RbCr3O8 [C2/m], at 300 K
functional: r2SCAN+U
lattice contribution to the thermal conductivity: 1.6 W/mK
lattice thermal conductivity without isotope scattering: 1.7 W/mK
lattice thermal conductivity at a grain size of 100 nm: 1.5 W/mK
lattice thermal diffusivity α_L: 0.86 mm²/s
anharmonic phonon line width in % of frequency (heat-capacity-weighted average): 2.8

ferroelectric orthorhombic HfO₂, F interstitial defect, Δμ at the growth limit of lowest defect ΔH_f
functional: r2SCAN with HSE06 band edges
energy of formation for net charge +1 with the electron chemical potential at the VBM: 0.98 eV

Bi₄SnTe₇ [P3̄m1, No. 164], free holes
functional: HSE06 + SOC
Seebeck coefficient S at T = 600 K and doping concentration 1e+18 cm⁻³: 20 μV K⁻¹
Seebeck coefficient S at T = 600 K and doping concentration 1e+19 cm⁻³: 59 μV K⁻¹

La₂MnIr₃ [R3̄m, No. 166]
functional: r2SCAN + SOC
magnetic anisotropy constant K: 1.30 MJ/m³